When Cd3 Hg2 S4 Te1 in Imm2, no. 44 is calculated with HSE06 (remark: doubtful), the orientationally averaged effective hole mass (harmonic average) is 0.514 m_0.

When Mg1 S1 Se4 Zn4 in I-4m2, no. 119 is calculated with LDA, the orientationally averaged effective hole mass (harmonic average) is 0.276 m_0.

We ran PBEsol on La2 O4 Se1 Te1 Y2 in Amm2, no. 38 and found that its orientationally averaged effective hole mass (harmonic average) is 0.536 m_0, its GH is 27.07 GPa, its E_Hill is 73.02 GPa, its Γ-point frequency of the computational cell's topmost phonon branch is 572.5 cm⁻¹, its mixing enthalpy with respect to I4mm LaYO2Te and I4mm LaYO2Se is 6.612 meV atom⁻¹ and its VRH Poisson's ratio is 0.348.

We ran r2SCAN on Sc4S4TeSe in Imm2 (remark: doubtful) and found that its orientationally averaged effective hole mass (harmonic average) is 2.872 m_0.

We ran GLLB-SC on Mg2 S3 Sr1 in P-3m1, no. 164 and found that its orientationally averaged effective hole mass (harmonic average) is 0.603 m_0.

When Al2 Li1 O6 Ta1 in Pnnm, no. 58 is calculated with AK13, the orientationally averaged effective hole mass (harmonic average) is 1.950 m_0.

We ran TM on S2 Sn1 Te2 W1 in C2, no. 5 and found that its orientationally averaged effective hole mass (harmonic average) is 0.520 m_0.

We ran WC on Ca1 La1 Li1 S3 in C2/m, no. 12 and found that its orientationally averaged effective hole mass (harmonic average) is 1.353 m_0.